Simulation summary

Calculations on a Ba5Ca(10-10) slab (P-62m) (19.1 Å film) with DFT (r2SCAN) (remark: doubtful: the cells may differ in a second way, such as a distortion that only some of them made, so their differences needn't come from the stated change) yield a surface energy per unit area of 0.4 J/m2.

Calculations on a Mo3NiRu2(11-20) slab (P-6m2) (6.8 Å film) with HISS yield a work function φ of 4.3 eV.

Calculations on HNiOCl (P63mc) with hybrid DFT (HSE06) yield a cell parameter a of 3.295 Å, a c-axis length of 10.88 Å, a mass per unit volume of 3.608 g/cm3, a mean nearest-neighbor separation of 1.607 Å and a separation of the closest pair of atoms of 0.963 Å. As measured, HNiOCl (C19 type, hexagonal 6-layer cell, R-3m) has a density of 3.57 g/cm³ (293 K, displacement in decalin).

With BEEF-vdW, we obtain for a CoMnNi2Pt2(001) slab (P2/m) (19.0 Å film) a magnetic moment per atom of 1.2 μB/atom.

With rev-vdW-DF2, we obtain for a sheet of NbSe2Cl2 (P-1) (1 layer) an electron affinity (EA) of 4.2 eV.

With AM05, we obtain for a neutral missing W atom (Va_W) (next to 4 Ta, 1 V and 9 W) in TaVW4 (P4/mmm) (24-atom cell) a density of states within about 0.4 eV of the Fermi energy of 0.649 states/eV per atom.

With PET-MAD-S 1.6 (machine-learned potential), we obtain for AtBaBiSr (R3m) a bulk modulus K of 21 GPa.

With DFT (PBEsol), we obtain for a Sb-on-Si substitution (Sb_Si) (next to 1 Ge and 3 Si) in Ge2SiSn (P3m1) (1 in 8) a density of states within about 0.4 eV of the Fermi energy of 0.245 states/eV per atom.